C₂H₈N₂ (P2₁/c) (at 3 GPa) was studied in HSE06+D3, where its longest C bond length in the first coordination shell equals 1.093 Å and its volume strain ε_V equals -13.97 %.
CF₂OS (P2₁/c) (-1.5% biaxial strain in the (010) plane) was studied in HSE06+D3, where its longest C bond length in the first coordination shell equals 1.188 Å.
Within r2SCAN+D3(BJ), C₈H₇BrO₂ (P1̄) (-2% biaxial strain in the (001) plane) is found to have a longest C bond length in the first coordination shell of 1.466 Å and a strain along the (001) plane normal of 2.029 %.
Within r2SCAN meta-GGA, Y₂C₃N₆ (C2/m) (+1.2% biaxial strain in the (001) plane) is found to have a longest C bond length in the first coordination shell of 1.242 Å and a strain along the (001) plane normal of -0.415 %.
C₁₉H₁₄F₆N₂ (P1̄) (at 1.5 GPa) was studied in HSE06+D3, where its longest C bond length in the first coordination shell equals 1.505 Å and its volume strain ε_V equals -9.629 %.
Within HSE06+D3, C14H12O8S4 (P-1) (-2% biaxial strain in the (001) plane) is found to have a longest C bond length in the first coordination shell of 1.481 Å.
Within r2SCAN meta-GGA, VTi₅C₆ (C2/m) (-0.75% biaxial strain in the (100) plane) is found to have a longest C bond length in the first coordination shell of 2.170 Å and a strain along the (100) plane normal of 0.383 %.
C26H26S2 (P-1) (at 2 GPa) was studied in r2SCAN+D3(BJ), where its longest C bond length in the first coordination shell equals 1.494 Å and its volume strain ε_V equals -11.47 %.
Within r2SCAN meta-GGA, TaW₃C₂N₂ (Cm) (+1.6% uniaxial strain along [001]) is found to have a longest C bond length in the first coordination shell of 2.244 Å and a strain averaged over the two transverse directions of -0.369 %.
VFe₂C (Pna2₁) was studied in DFT (PBEsol), where its longest C bond length in the first coordination shell equals 2.387 Å.
C₆FI₂N₃O₆ (C2) (at 1 GPa) was studied in HSE06+D3, where its longest C bond length in the first coordination shell equals 1.473 Å and its volume strain ε_V equals -9.870 %.
V₂Cr₂C₃ (C2/m) (+0.5% biaxial strain in the (001) plane) was studied in r2SCAN meta-GGA, where its longest C bond length in the first coordination shell equals 2.070 Å and its strain along the (001) plane normal equals -0.257 %.